DFT results

At the rev-vdW-DF2 level, solid Ir(C8H13O3)3 (C8H13O3 has SMILES CC([O-])=CC(=O)OC(C)(C)C) (molecular crystal, space group P21/c, 4 formula units per primitive cell, hypothetical packing copied from the Fe analogue) shows an average Ir-O bond distance of 2.024 Å, a shortest intermolecular H···H distance of 2.02 Å, a shortest intermolecular d(O···H) of 2.48 Å and a shortest intermolecular d(C···H) of 2.76 Å.